Simulation summary

[r²SCAN] Ti2NbMo3 (Cmmm): average Bader volume per Ti atom = 10.5 Å3, average Bader volume per Nb atom = 15.2 Å3, average Bader volume per Mo atom = 20.0 Å3
[r²SCAN] Rh6In2Sn3B2 (P-62m): average Bader volume per Rh atom = 17.5 Å3, average Bader volume per In atom = 19.2 Å3, average Bader volume per Sn atom = 18.0 Å3, average Bader volume per B atom = 6.9 Å3
[r²SCAN] V6Mn5Ni (Immm): average Bader volume per V atom = 11.3 Å3, average Bader volume per Mn atom = 14.7 Å3, average Bader volume per Ni atom = 15.0 Å3
[r2SCAN+rVV10] AgSb3 (R-3m): average Bader volume per Ag atom = 20.8 Å3, average Bader volume per Sb atom = 27.6 Å3
[r2SCAN+U+rVV10] NaTlFeBr5 (C2/c): average Bader volume per Na atom = 9.7 Å3, average Bader volume per Tl atom = 33.5 Å3, average Bader volume per Fe atom = 12.6 Å3, average Bader volume per Br atom = 41.6 Å3
[r²SCAN] Pd7Pt5 (Cm): average Bader volume per Pd atom = 14.3 Å3, average Bader volume per Pt atom = 16.1 Å3
[r²SCAN] La2Rh6As3 (P-62m): average Bader volume per La atom = 19.8 Å3, average Bader volume per Rh atom = 17.8 Å3, average Bader volume per As atom = 17.7 Å3
[r²SCAN] ScHf2Co9 (R-3m): average Bader volume per Sc atom = 10.7 Å3, average Bader volume per Hf atom = 13.6 Å3, average Bader volume per Co atom = 13.4 Å3
[r²SCAN] LiMg2Ag (Fm-3m): average Bader volume per Li atom = 3.9 Å3, average Bader volume per Mg atom = 9.1 Å3, average Bader volume per Ag atom = 51.2 Å3
[r²SCAN] Li3ReH6 (Cmc21): average Bader volume per Li atom = 3.4 Å3, average Bader volume per Re atom = 18.1 Å3, average Bader volume per H atom = 8.2 Å3
[r2SCAN+rVV10] NaTl2SbBr6 (P2_1/c): average Bader volume per Na atom = 9.4 Å3, average Bader volume per Tl atom = 31.2 Å3, average Bader volume per Sb atom = 20.1 Å3, average Bader volume per Br atom = 38.0 Å3
[r²SCAN] Bi3CuO6 (P2/m): average Bader volume per Bi atom = 17.9 Å3, average Bader volume per Cu atom = 11.8 Å3, average Bader volume per O atom = 13.4 Å3
[r2SCAN+rVV10] In5Br3Cl2 (C2/m): average Bader volume per In atom = 27.1 Å3, average Bader volume per Br atom = 32.4 Å3, average Bader volume per Cl atom = 28.6 Å3
[r²SCAN] Sr2ScNi9 (R-3m): average Bader volume per Sr atom = 16.0 Å3, average Bader volume per Sc atom = 11.4 Å3, average Bader volume per Ni atom = 14.5 Å3
[r2SCAN+rVV10] CuIrTe4 (C2/m): average Bader volume per Cu atom = 14.4 Å3, average Bader volume per Ir atom = 20.2 Å3, average Bader volume per Te atom = 27.8 Å3
[r2SCAN+U] Ba2NiPaO6 (Fm-3m): average Bader volume per Ba atom = 22.2 Å3, average Bader volume per Ni atom = 8.2 Å3, average Bader volume per Pa atom = 14.6 Å3, average Bader volume per O atom = 13.0 Å3